Relaxed structures from a DFT study of the gas-phase insertion TaI5 + SiHCl → Ta(SiHClI)I4

They can include metastable forms and fragments. Learned potentials proposed many of the starting structures.

A free molecule (1 Cl, 1 H, 5 I, 1 Si and 1 Ta atoms, singlet), relaxed in ωB97X-D3(BJ):
9
pbc="F F F"
Ta -0.818 0.708 -0.067
Cl 1.038 -2.951 -0.56
Si 1.142 -0.934 -0.216
H 2.541 -0.593 -0.53
I 0.799 -0.429 2.189
I -1.977 2.084 1.843
I 1.292 2.293 -0.402
I -2.192 -1.524 0.109
I -1.825 1.345 -2.367

The reactants' complex (1 Cl, 1 H, 5 I, 1 Si and 1 Ta atoms, singlet), relaxed in ωB97X-D3(BJ):
9
pbc="F F F"
Ta -0.886 -0.225 0.358
I 1.534 0.4 1.668
I -2.569 -0.891 -1.505
I -2.193 -0.13 2.601
I -0.965 2.317 -0.296
I 0 -2.73 0.538
Si 2.161 -0.238 -0.812
H 0.478 -0.199 -0.996
Cl 2.44 1.696 -1.557
